Computed values

Crystal & Space group & System & Method & Remark & Calculated max. energy gap near E_F [eV] & Calculated energy gap between occupied and unoccupied states [eV] & measured \\
\hline
Ga3Nb3N8 & P-6 & In substituting for Ga, 1 in 6 & HSE06@PBE & doubtful & 1.963 & 1.963 & - \\
orthorhombic BaSi2 & - & nitrogen substituting for silicon (N(Si)) (site 3 of 3), 1 in every 16 substituted & hybrid DFT (HSE06) & - & 1.211 & 0.000 & undoped BaSi2 (Pnma): band gap = 1.3 eV \\